{"compound": "W on Ga's site with added H near the interface of amorphous SiO2 on amorphous InGaZnO4", "system": "6.1 Å into the amorphous InGaZnO4 from interface 1", "method": "r²SCAN", "remark": "one site in one model; includes a wider rearrangement of the stack; an unsure charge correction; the passivant doesn't stay bonded at the defect; not checked against measurements", "binding energy versus interstitial H 6.0 Å into amorphous InGaZnO₄, positive if bound, p-type limit with EF at the a-InGaZnO₄ VBM [eV]": -0.32, "Eb (positive if bound) vs. interstitial H 6.0 Å into amorphous InGaZnO₄, EF at mid-gap of amorphous InGaZnO₄ [eV]": -0.32, "binding energy (positive if bound) relative to interstitial H 6.0 Å into the amorphous InGaZnO₄, Fermi level at the CBM of amorphous InGaZnO₄ [eV]": -0.32}